{"compound": "S substituting for Ni at the Σ5 (310)[001] symmetric tilt grain boundary in CsCl-type NiAl", "system": "1.29 solute atoms per nm²", "method": "RPBE", "remark": "not checked against measurements", "E_seg (best site, relative to the matching site in bulk NiAl, negative if bound) [eV]": -1.54}